First-principles data

compound & system & theory & remark & computed change in the band gap (undoped host with as many holes in jellium) [eV] & optical effective mass (undoped host with as many holes in jellium) [m_e] & unscreened plasma energy (undoped host with as many holes in jellium) [eV] \\
\hline
heavily doped Si (Fd-3m) with Al substituting for 0.463% of the host atoms (2.3×10²⁰ cm⁻³) & periodic array of neutral dopants, at the undoped r2SCAN lattice, no spin-orbit coupling & LAK on r2SCAN geometries & the same calculation in HSE06 missed its lab check & 0.005 & 0.349 & 0.952 \\